DFT results

Calculations on AlClI3 on Al-terminated Ni2Al3(10-11) with rev-vdW-DF2 (remark: this method missed its lab check; an adsorbate has partly split; some starts fell apart, so it may be short-lived) yield a ΔE_f [Al(s), HCl(g), HI(g), H2(g) reference] of -7.18 eV.
Calculations on the AlH(CH3)2F adsorbate on the Al/Ru-terminated RuAl(110) facet with optB88-vdW//rev-vdW-DF2 (remark: the same calculation in rev-vdW-DF2 missed its lab check) yield a ΔE_f [Al(s), CH4(g), HF(g), H2(g) reference] of -2.06 eV.
With r²SCAN+rVV10//rev-vdW-DF2, we obtain for SiHI2 on the Ni-terminated (100) surface of δ-Ni2Si (axes b < a < c) bearing 15.3 Si atoms per nm² (cell cross-section 1.05 nm^2) (remark: the same calculation in rev-vdW-DF2 missed its lab check on clean surfaces) a formation energy relative to HI(g), SiH4(g) and H2(g) of -2.48 eV.
Calculations on an O vacancy near the interface of HfO2/SiO2 on Si(001) (model 2) (0.3 Å into the amorphous HfO2 from interface 3, the second interface of SiO2 with HfO2, at a site bonded to 3 Hf, Fermi level at the VBM of Si, against O2 molecules) with r2SCAN meta-GGA (remark: one site in one model; the defect moves or rebonds away from this site; not converged with the cell's size; a lower structure may be missing; not checked against measurements) yield an E_f (q = +2) of 3.60 eV.
Calculations on SiF3 adsorbed on Si-terminated IrSi(011) (axes b < a < c) precovered with 15.3 Si per nm² (1.57 nm² cell) with RPBE//rev-vdW-DF2 (remark: the same calculation in rev-vdW-DF2 missed its lab check on clean surfaces; the surface itself rearranges; the layer is metastable) yield a formation energy relative to HF(g), SiH4(g) and H2(g) of -4.08 eV and a ΔE_ads relative to the clean surface (positive = weaker adsorption) of 0.03 eV.
With r2SCAN meta-GGA, we obtain for missing oxygen atom in amorphous In-Sc oxide with an In-to-Sc atomic ratio of 5:1 (mean over sites, E_F = E_CBM, vs. ½O2) (remark: a learned potential made the glass; not checked against measurements; at some sites another trap is over 1 eV lower) an E_f (q = 0) of 3.83 eV.
Calculations on Cu(CH3C(CH2)CH3) adsorbed on Al/Cu-terminated θ-CuAl2(101) with r²SCAN+rVV10//rev-vdW-DF2 (remark: the same calculation in rev-vdW-DF2 missed its lab check) yield a formation energy with Cu(s), CH4(g) and H2(g) as reference states of 2.91 eV.
With HISS, we obtain for interstitial O near the interfaces of the ZrO2/SiO2/Si(001) structure (2.4 Å into the amorphous SiO2 from interface 3, the second interface of SiO2 with ZrO2, bonded to 2 Si at charge 0, bonded to 2 Si at charge -2, Fermi level at the VBM of Si, against O2 molecules) (remark: one site in one model; the defect moves or rebonds away from this site; not converged with the cell's size; not checked against measurements) an E_f (q = -1) of 0.95 eV.
With RPBE//rev-vdW-DF2, we obtain for CH3CHOH on acac-precovered Ir(111) (3.1 acac/nm²) (1.61 nm² cell, acac: acetylacetonate) (remark: the same calculation in rev-vdW-DF2 missed its lab check on clean surfaces; the layer rearranges into a higher form than its reference, and a lower one may exist; the layer has a lower arrangement that the search missed; the search may have missed a lower arrangement of the layer) a formation energy relative to CH4(g), H2O(g) and H2(g) of 3.65 eV.
Calculations on RhCl adsorbed on Si-terminated MnP-structured RhSi(011) (b < a < c) precovered with 3.8 Cl nm⁻² (cell cross-section 1.58 nm^2) with rev-vdW-DF2 (remark: this method missed its lab check on clean surfaces) yield a formation energy with Rh(s), HCl(g) and H2(g) as reference states of -0.72 eV.
With r2SCAN meta-GGA, we obtain for Si on C's site near the interface of SiO2 on the polar faces of 4H-SiC (model 3) (0.7 Å into the 4H-SiC from interface 1, the Si face, (0001), of 4H-SiC against SiO2, at a site bonded to 4 Si, Fermi level at the VBM of 4H-SiC, against Si and graphite) (remark: one site in one model; not checked against measurements) an E_f (q = +2) of 3.43 eV and an E_f (q = 0) of 2.73 eV.
Calculations on N(CH3)2 adsorbed on Si-terminated TaSi2(10-12) precovered with 11.8 Si per nm² (1.53 nm² cell) with RPBE//rev-vdW-DF2 (remark: the same calculation in rev-vdW-DF2 missed its lab check on clean surfaces) yield a formation energy relative to CH4(g), NH3(g) and H2(g) of 1.62 eV and a ΔE_ads relative to the clean surface (positive = weaker adsorption) of -0.21 eV.
Calculations on Pt(PF3)2(ads) on Pt(111) with optB88-vdW//rev-vdW-DF2 (remark: the same calculation in rev-vdW-DF2 missed its lab check; some starts fell apart, so it may be short-lived) yield a ΔE_f [Pt(s), HF(g), PH3(g), H2(g) reference] of -5.63 eV.
With HISS, we obtain for an O vacancy occupied by one H in amorphous indium–gallium–tin–zinc oxide with In:Ga:Sn:Zn = 2:1:1:2 (mean over sites, Fermi level at the conduction band minimum, against ½O2 and ½H2) (remark: a learned potential made the glass; not checked against measurements) an E_f (q = +1) of 3.58 eV.
Calculations on CHCHNH2 on the Ni/Si-terminated NiSi(010) surface (b < a < c setting) with rev-vdW-DF2 (remark: this method missed its lab check) yield a formation energy relative to CH4(g), NH3(g) and H2(g) of 1.44 eV.
Calculations on Al(C2H5)Cl adsorbate on Al/Cu-terminated η2-CuAl(001) slab (axes b < c < a) with RPBE//rev-vdW-DF2 (remark: the same calculation in rev-vdW-DF2 missed its lab check) yield a ΔE_f [Al(s), CH4(g), HCl(g), H2(g) reference] of -0.03 eV.
Calculations on a Ga vacancy near the interface of an Al2O3 layer on an In0.5Ga0.5As(110) substrate (1.0 Å into the In0.5Ga0.5As from interface 1, the upper (110) face of In0.5Ga0.5As against Al2O3, at a site bonded to 3 As + 1 O, Fermi level at the VBM of In0.5Ga0.5As, against α-Ga) with HSE06 hybrid DFT (remark: one site in one model; includes a wider rearrangement of the stack; the carrier is trapped on other atoms nearby; a hybrid's energy for a metal is a doubtful reference; not checked against measurements) yield an E_f (q = -2) of 3.33 eV.
Calculations on interstitial O near the interface of orthorhombic HfO2(100) on amorphous SiO2 (1.2 Å into the amorphous SiO2 from interface 1, bonded to 2 O at charge +2, bonded to 1 Hf + 1 Si at charge -2, Fermi level at the VBM of orthorhombic HfO2, against O2 molecules) with HISS (remark: one site in one model; includes a wider rearrangement of the stack; the defect moves or rebonds away from this site; its depth differs with its charge; not checked against measurements) yield an E_f (q = +2) of -2.61 eV and an E_f (q = +1) of -1.39 eV.
With HSE06 hybrid DFT, we obtain for a Si-site vacancy close to the interface of a Hf0.5Zr0.5O2/SiO2 bilayer on Si(001) (1.7 Å into the Si from interface 1, upper (001) face of Si against SiO2, site bonded to 4 Si, E_F at the Si VBM, vs. Si) (remark: one site in one model; the defect moves or rebonds away from this site; not checked against measurements) an E_f (q = +2) of 3.18 eV.
Calculations on interstitial O in amorphous InGaZnO4 (cooled at 270 K/ps) (at a site where it rests at charge 0 as a peroxide ion, with O bonded to Ga at 1.98 Å, Ga at 2.12 Å, and O bonded to In at 2.09 Å, In at 2.22 Å, Fermi level at the conduction band minimum, against ½O2) with HSE06 (relaxed in HSE06) (remark: a learned potential made the glass; not checked against measurements, and a related check on crystals missed; one site in one model; includes a lasting rearrangement of the glass) yield an E_f (q = -2) of -1.83 eV.
Calculations on the CHCH2NH2 adsorbate on the Co/Si-terminated CoSi2(110) facet with rev-vdW-DF2 (remark: this method missed its lab check) yield a formation energy relative to CH4(g), NH3(g) and H2(g) of 0.99 eV.
With r²SCAN+rVV10//rev-vdW-DF2, we obtain for WF on the Si-terminated tetragonal WSi2(112) surface at an initial F coverage of 9.6 atoms/nm² (cell cross-section 1.24 nm^2) (remark: the same calculation in rev-vdW-DF2 missed its lab check on clean surfaces; the surface itself rearranges; may include a further rebuilding of the surface) a formation energy with W(s), HF(g) and H2(g) as reference states of 0.06 eV and a ΔE_ads relative to the clean surface (positive = weaker adsorption) of 0.97 eV.
Calculations on CH2OH on the (321) surface of molybdenum precovered with 10.8 fluorine atoms per nm² (cell cross-section 1.11 nm^2) with optB88-vdW//rev-vdW-DF2 (remark: the same calculation in rev-vdW-DF2 missed its lab check on clean surfaces) yield a formation energy relative to CH4(g), H2O(g) and H2(g) of 1.35 eV and a ΔE_ads relative to the clean surface (positive = weaker adsorption) of 1.06 eV.
Calculations on a-In-Zn-O (In:Zn = 1:1) containing an Cl_i defect (for E_F at the CB minimum and ½Cl2 as the reservoir, at the position where Cl settles at charge -1 as chloride, with bond distances to Zn of 2.36, 2.51 and 2.69 Å) with HSE06 (relaxed in HSE06) (remark: a learned potential made the glass; not checked against measurements; one site in one model) yield an E_f (q = -1) of -0.61 eV.
Calculations on N(CH3)2 on Si-terminated Mo3Si(110) with 8.9 C atoms per nm² preadsorbed (cell cross-section 1.35 nm^2) with optB88-vdW//rev-vdW-DF2 (remark: the same calculation in rev-vdW-DF2 missed its lab check on clean surfaces; the surface itself rearranges; may include a further rebuilding of the surface) yield a formation energy relative to CH4(g), NH3(g) and H2(g) of 0.41 eV and a ΔE_ads relative to the clean surface (positive = weaker adsorption) of -0.51 eV.
Calculations on atomic H adsorbed on Al-terminated Al3Ta(110) precovered with 17.2 Al per nm² (cell cross-section 1.4 nm^2) with optB88-vdW//rev-vdW-DF2 (remark: the same calculation in rev-vdW-DF2 missed its lab check on clean surfaces) yield a H2(g)-referenced formation energy of 0.01 eV and a ΔE_ads relative to the clean surface (positive = weaker adsorption) of -0.04 eV.
With RPBE//rev-vdW-DF2, we obtain for CH3N(CH)CH2 on Al-terminated NiAl(100) (remark: the same calculation in rev-vdW-DF2 missed its lab check) a formation energy relative to CH4(g), NH3(g) and H2(g) of 3.05 eV.
Calculations on amorphous indium gallium oxide (2:1 In:Ga) with one O replaced by Cl (O site, pre-defect bonds 1.87/1.89 Å to Ga and 2.41/2.47 Å to In, E_F = E_C, vs. ½Cl2 and ½O2) with HISS (remark: a learned potential made the glass; not checked against measurements; one site in one model; includes a lasting rearrangement of the glass) yield an E_f (q = +1) of 2.22 eV.
Calculations on N substituting for O near the interface of Al2O3 on GaN(0001) (1.1 Å into the amorphous Al2O3 from interface 1, the Ga face, (0001), of GaN against Al2O3, at a site bonded to 2 Al + 1 Ga, Fermi level at the VBM of GaN, against N2 molecules and O2 molecules) with HISS (remark: one site in one model; includes a wider rearrangement of the stack; not checked against measurements) yield an E_f (q = +4) of 3.03 eV.
With r2SCAN meta-GGA, we obtain for N on O's site near the interface of amorphous SiO2 on amorphous InGaZnO4 (6.5 Å into the amorphous InGaZnO4 from interface 1, at a site bonded to 1 Ga + 1 In + 1 Zn, Fermi level at the VBM of amorphous InGaZnO4, against N2 molecules and O2 molecules) (remark: one site in one model; includes a wider rearrangement of the stack; its depth differs with its charge; not checked against measurements) an E_f (q = +1) of 3.57 eV.
With HSE06 hybrid DFT, we obtain for amorphous indium zinc oxide (1:3 In:Zn) with one O replaced by F (O site whose first shell was Zn (1.95, 1.99, 2.04 Å) and In (2.08 Å), electron chemical potential at the CBM, atomic chemical potentials set by ½F2 and ½O2) (remark: a learned potential made the glass; not checked against measurements; one site in one model; may include the glass's own relaxation; includes a lasting rearrangement of the glass) an E_f (q = +1) of -1.62 eV.
With RPBE//rev-vdW-DF2, we obtain for Al(N(CH3)2) adsorbed on Al/Rh-terminated RhAl(110) precovered with 5.9 P per nm² (cell cross-section 1.01 nm^2) (remark: the same calculation in rev-vdW-DF2 missed its lab check on clean surfaces; the surface itself rearranges) a ΔE_f [Al(s), CH4(g), NH3(g), H2(g) reference] of 0.91 eV and a ΔE_ads relative to the clean surface (positive = weaker adsorption) of 0.15 eV.